Computed values

formula  system  functional  remark  oxygen-17 isotropic hyperfine coupling (HFC) [MHz]  oxygen-17 principal hyperfine parameter A of smallest magnitude [MHz]  ¹⁷O hyperfine principal value (intermediate in magnitude) [MHz]  largest-magnitude principal component of the oxygen-17 hyperfine interaction [MHz]
amorphous InGaZnO4  O atom (neighbours Ga at 1.91 Å (which has 5 O), Zn at 1.91 Å (4 O), Ga at 1.92 Å (4 O); 3.11 Å from the defect) at an O vacancy (charge +1; the missing O was bonded to 1 In, 1 Ga and 2 Zn; nearest metals Zn at 1.6 Å, Ga at 1.9 Å, Zn at 2.3 Å, In at 3.0 Å and Ga at 3.2 Å)  HSE06 on r2SCAN geometries  not checked against measurements; a learned potential made the glass; the structure isn't a minimum in HSE06; this form is never the stable one in HSE06  -66.0  -48.0  -49.0  -102
amorphous gallium-zinc oxide (1:1 Ga:Zn)  O atom (neighbours Ga at 1.90 Å (which has 3 O), Zn at 1.98 Å (4 O), Zn at 2.08 Å (4 O), Zn at 2.09 Å (4 O); 3.1 Å from the defect) at an O vacancy (charge +1; the missing O was bonded to 2 Ga and 2 Zn; nearest metals Ga at 1.8 Å, Ga at 1.8 Å, Zn at 2.3 Å, Zn at 2.4 Å and Zn at 3.5 Å)  HSE06 on r2SCAN geometries  not checked against measurements; a learned potential made the glass; this form is never the stable one in HSE06  -59.5  -49.4  -49.8  -79.2
In-Ga-Zn oxide (amorphous, 5:1:6 metal atomic ratio)  O atom (neighbours In at 2.09 Å (which has 5 O), In at 2.15 Å (6 O), In at 2.36 Å (5 O), In at 2.41 Å (5 O); 3.05 Å from the defect) at an O vacancy (charge +1; the missing O was bonded to 2 In and 2 Zn; nearest metals In at 2.0 Å, Zn at 2.0 Å, In at 2.5 Å, Zn at 2.7 Å and Zn at 3.1 Å)  r²SCAN  not checked against measurements; a learned potential made the glass; it may ionize in a larger cell; this form is never the stable one in HSE06  -90.0  -83.0  -84.0  -103
In-Ga-Zn oxide (amorphous, 1:2:1 metal atomic ratio)  O atom (neighbours Ga at 1.84 Å (which has 3 O), Zn at 2.11 Å (5 O), In at 2.17 Å (5 O), In at 2.35 Å (5 O); 2.35 Å from the defect) at an O vacancy (charge +1; the missing O was bonded to 1 In, 2 Ga and 1 Zn; nearest metals Ga at 1.9 Å, Zn at 2.0 Å, In at 2.3 Å, Ga at 2.5 Å and Ga at 3.1 Å)  LAK on r2SCAN geometries  not checked against measurements; a learned potential made the glass; this form is never the stable one in HSE06  -69.1  -54.7  -54.9  -97.6
amorphous indium-zinc oxide (1:2 In:Zn)  O atom (neighbours In at 2.15 Å (which has 4 O), In at 2.17 Å (5 O), In at 2.23 Å (4 O); 4.99 Å from the defect) with the most spin in its sphere at an O vacancy (charge +1; the missing O was bonded to 2 In and 2 Zn; nearest metals Zn at 2.1 Å, Zn at 2.2 Å, In at 2.3 Å, In at 2.6 Å and Zn at 3.3 Å)  r²SCAN  not checked against measurements; a learned potential made the glass; it may ionize in a larger cell; this form is never the stable one in HSE06  -117  -92.0  -92.0  -168
amorphous In-Ga oxide (In:Ga = 1:5)  O atom (neighbours Ga at 1.85 Å (which has 4 O), Ga at 1.89 Å (3 O), Ga at 1.96 Å (6 O); 3.03 Å from the defect) at an O vacancy (charge +1; the missing O was bonded to 3 Ga; nearest metals Ga at 1.6 Å, Ga at 1.8 Å, Ga at 2.1 Å, Ga at 3.2 Å and Ga at 3.9 Å)  HSE06 on r2SCAN geometries  not checked against measurements; a learned potential made the glass; this form is never the stable one in HSE06  -40.6  -27.5  -28.0  -66.5
a-Ga2O3  O atom (neighbours Ga at 1.81 Å (which has 4 O), Ga at 1.96 Å (5 O), Ga at 2.01 Å (4 O); 2.83 Å from the defect) at an O vacancy holding two H (charge +1; as one H on metal and a hydroxyl; the missing O was bonded to 3 Ga; nearest metals Ga at 1.9 Å, Ga at 1.9 Å, Ga at 2.5 Å, Ga at 3.3 Å and Ga at 3.5 Å)  r²SCAN  not checked against measurements; a learned potential made the glass; this form is never the stable one in HSE06  -102  -88.0  -88.0  -130
In-Ga-Zn oxide (amorphous, 1:4:1 metal atomic ratio)  O atom (neighbours Ga at 1.93 Å (which has 5 O), Ga at 1.97 Å (4 O), Ga at 1.97 Å (5 O), Zn at 2.09 Å (4 O); 3.61 Å from the defect) at an O vacancy holding one H (charge 0; as H on metal; the missing O was bonded to 1 In, 2 Ga and 1 Zn; nearest metals Ga at 1.8 Å, Zn at 2.1 Å, In at 2.3 Å, Ga at 2.5 Å and Ga at 3.5 Å)  r²SCAN  not checked against measurements; a learned potential made the glass; it may ionize in a larger cell; this form is never the stable one in HSE06  -97.0  -88.0  -88.0  -114